Calculated properties

At the r2SCAN molecular dynamics level, the recoil ejection of F from the surface of Si(100)-2×1 passivated with one OH/H pair per dimer, OH aligned along one side of the row, after OH-to-F exchange at 3.4 nm⁻² (one trajectory with 6.816 eV imparted along the outward normal to the topmost atom, F, held to the surface by 1 F-Si bond, 1.18 nm² surface cell at 0 K) shows a local magnetic moment in the atomic spheres of the F at 6.76 fs of 0.00 Bohr magnetons, a local magnetic moment in the atomic spheres of the F at 14.86 fs of 0.00 Bohr magnetons, a local magnetic moment in the atomic spheres of the F at 23.86 fs of 0.00 Bohr magnetons, a local magnetic moment in the atomic spheres of the F at 35.86 fs of 0.46 Bohr magnetons, a local magnetic moment in the atomic spheres of the F at 50.86 fs of 0.54 Bohr magnetons and a local magnetic moment in the atomic spheres of the F at 67.36 fs of 0.56 Bohr magnetons.